## pair of neutral Be and Zr atoms in vacuum, lowest electronic state found, classical scattering by the repulsive part of the potential, by centre-of-mass energy
scalar-relativistic LDA results
remark: not checked against measurements
momentum-transfer cross section (at 100 eV): 2.22 Å²
momentum-transfer cross section (at 300 eV): 1.20 Å²
momentum-transfer cross section (at 1000 eV): 0.524 Å²
momentum-transfer cross section (at 3000 eV): 0.208 Å²

## O vacancy close to the SiO2/GaN interface for the two polar orientations of GaN, 3.6 Å into the amorphous SiO2 from interface 1, the Ga face, (0001), of GaN against SiO2, at a site bonded to 2 Si
DFT-HSE06 results
remark: one site in one model; a metastable level; a nearby site is lower; a lower state of another sort isn't counted; this method missed its lab check; includes rebonding
vertical level above valence band of GaN (charge 0 to +1): -0.18 eV
relaxation energy after the vertical transition (charge 0 to +1): 2.34 eV
mass-weighted displacement ΔQ between the charge states (+1/0): 17.1 amu^½ Å

## amorphous Ga-Zn-O with Ga:Zn = 1:1, Ga atom (neighbours O at 1.84, 1.85, 1.87 and 1.89 Å; nearest metal Ga at 3.02 Å; 4.6 Å from the defect) at an O vacancy (charge +1; the missing O was bonded to 1 Ga and 2 Zn; nearest metals Ga at 1.6 Å, Zn at 1.9 Å, Zn at 1.9 Å, Zn at 3.4 Å and Zn at 3.5 Å)
HSE06 on r2SCAN geometries results
remark: a learned potential made the glass; this form is never the stable one in HSE06
net s spin on the atom (in its PAW sphere): 0.004 electrons
net p spin on the atom (in its PAW sphere): 0.003 electrons
net d spin on the atom (in its PAW sphere): 0.001 electrons

## InGaZnO4 with an amorphous structure, O atom (neighbours Ga at 1.90 Å (which has 3 O), Ga at 1.94 Å (4 O), Zn at 2.12 Å (3 O), In at 2.27 Å (6 O); 2.58 Å from the defect) at an O vacancy holding two H (charge 0; as two H on metals; the missing O was bonded to 2 Ga and 1 Zn; nearest metals Ga at 1.7 Å, Ga at 1.9 Å, Zn at 2.0 Å, Zn at 3.8 Å and In at 3.9 Å)
DFT-r2SCAN results
remark: such values missed their lab check; a learned potential made the glass
quadrupole coupling C_Q of ¹⁷O: 4.11 MHz
field-gradient asymmetry η: 0.82

## wurtzite Ga0.75Sc0.25N with Gd on 4.17% of the cation sites, stress-free, one quasi-random Ga34Sc12Gd2N48 cell
r2SCAN+rVV10 results
effective coordination number of Ga: 4.0
mean bond length of Ga: 1.958 Å
effective coordination number of Sc: 4.0
mean bond length of Sc: 2.081 Å
effective coordination number of Gd: 4.0
mean bond length of Gd: 2.235 Å

## clean copper (111) surface, reaction [C5H4N]* + Hf(OtBu)4 → OtBu* + [C5H4N]Hf(OtBu)3* (Hf(OtBu)4 = tetrakis(tert-butoxo)hafnium) at a full inhibitor layer of pyridine (bound by pyridine → C5H4N* + ½ H2; 4.7 per nm²), 1.48 nm² cell, gas at 10 Pa
transition-state theory on optB88-vdW//r2SCAN+rVV10 results
remark: not checked against measurements; a surface atom is drawn up, over an unknown barrier; from a constrained structure, not a true saddle; the final products' energy is unknown; with estimated vibrations
log10 of the net rate per site in s⁻¹, ignoring competing reactions (150 °C): -44.0
log10 of the net rate per site in s⁻¹, ignoring competing reactions (250 °C): -36.4
log10 of the net rate per site in s⁻¹, ignoring competing reactions (350 °C): -31.3

## gas-phase dissociative electron attachment e⁻ + AlMe2(OEt) → AlMe2 + OEt⁻
B2GP-PLYP-D3(BJ)//ωB97X-D3(BJ) results
remark: not checked against measurements
thermochemical threshold energy at 0 K: 3.39 eV

## vapor-phase CF3OCH3 splitting into neutral CF3O and CH3 fragments, parent molecule: methyl trifluoromethyl ether
PBE0-D3(BJ)//ωB97X-D3(BJ) results
remark: not checked against measurements
bond dissociation energy at 0 K: 3.96 eV

## Ru(EtCp)2 adsorbed on bare TiN(100), coverage 0.86 per nm², intact
r2SCAN+rVV10 results
deformation energy of the surface: 0.02 eV
deformation energy of the adsorbate: 0.05 eV
interaction energy of the deformed adsorbate and surface: -1.13 eV
nonlocal dispersion term of the adsorption energy: -0.76 eV

## Hf0.5Zr0.5O2 in the monoclinic P21/c phase with cation-site fractions of 3.12% La and 3.12% Gd and a compensating O-site vacancy fraction of 1.56%, stress-free, one quasi-random Hf15Zr15LaGdO63 cell
DFT-HSE06 results
remark: not checked against measurements
shortest edge of the pseudocubic cell: 5.164 Å
middle edge of the pseudocubic cell: 5.214 Å
longest edge of the pseudocubic cell: 5.337 Å

## aluminum nitride, B_i center, charge +1, no free-carrier scattering, 1e20 defects/cm³, averaged over directions
r2SCAN + T-matrix and Boltzmann transport results
remark: this method missed its lab check on dopants that give free carriers; the defect's scattering is probably a little low
lattice thermal conductivity at 300 K (free paths limited by boundaries to 20 nm): 27.0 W/(m K)
lattice thermal conductivity at 300 K (free paths limited by boundaries to 100 nm): 54.3 W/(m K)
lattice thermal conductivity at 300 K (free paths limited by boundaries to 1000 nm): 94.9 W/(m K)

## pair of neutral Sc and W atoms in vacuum, lowest electronic state found, relative to the separate atoms
scalar-relativistic MP2 results
remark: not checked against measurements; lacks spin-orbit coupling, which matters here; far from CCSD(T), as second order isn't enough
interaction energy (1.4 Å apart): 15.12 eV
interaction energy (1.5 Å apart): 7.290 eV
interaction energy (1.6 Å apart): 2.768 eV